First-principles data

phonons alone in PBEsol, at 300 K predicts that ScBeSi (P6_3/mmc, hexagonal) has an electron MFP at room temperature of 7.5 nm.
phonons alone in PBEsol, at 300 K gives Ca2YN2 (P-3m1, trigonal) an electron MFP at room temperature of 47.8 nm.